Calculated properties

## hydroxylated (0001) slab of wurtzite ZnO (bridging OH: 5.6 nm⁻²), surface Zn atom (bonded to 5 O; 1.1 Å below the adsorbate-free surface's top heavy atom) beside intact adsorbed N2H4, at a coverage of 0.92/nm²
HSE06 ΔSCF on r2SCAN+rVV10 geometries results
remark: the slab has an unscreened polarization field; the slab's own field lowers the top's lines by roughly 0.2 eV against the substrate's; its calibration, in a metal, may not carry over; a bond of the surface opens
Zn 2p3/2 binding energy (referenced to the vacuum level of the adsorbate-free surface, calibrated to one measured line): 1024.24 eV